Simulation summary

| Compound | Space group | Case | Method | Result |
|---|---|---|---|---|
| 3C-carborundum | F-43m | P(C) center, charge state +1 | DFT-PBEsol | onsite force constant Φii of the phosphorus atom along any direction 24.6 eV/Å² |
| zinc-blende gallium monoarsenide | F-43m | P(i) center, charge state +1 | DFT (r2SCAN) | P self-force constant along the softest principal axis 7.2 eV/Å²; intermediate principal value of the onsite force-constant tensor Φii of the phosphorus atom 12.6 eV/Å²; on-site force constant of P along the stiffest direction 14.8 eV/Å² |